Computed values

| compound | symmetry | system | theory | remark | result |
|---|---|---|---|---|---|
| MgSn2Sb2 | Cmc21 | (100) surface, 7.1 Å film | DFT-r2SCAN | - | mean distance to the nearest neighbour 2.884 Å; distance between the film's outermost nuclei 5.489 Å; shortest distance between two atoms 2.789 Å |
| CoCr2Se4 | C2/m | (001) surface, 10.9 Å film | DFT-PBEsol | doubtful: the cells may differ in a second way, such as a distortion that only some of them made, so their differences needn't come from the stated change | mean distance to the nearest neighbour 2.322 Å; shortest distance between two atoms 2.234 Å |
| CoNiCu2 | #166 | (11-20) facet, 7.4-Å-thick slab | DFT-PBEsol | - | mean distance to the nearest neighbour 2.381 Å; distance between the film's outermost nuclei 6.138 Å; shortest distance between two atoms 2.289 Å |
| KLi2Sb | - | thin film exposing the (010) face, thickness t ≈ 14 Å (ordered-cell indices), Ag substitution at the outermost Li sites | DFT-PBEsol | - | mean distance to the nearest neighbour 2.859 Å; height between the outermost atoms 12.69 Å; distance from a replaced site to the nearest atom of the rest of the film 2.588 Å |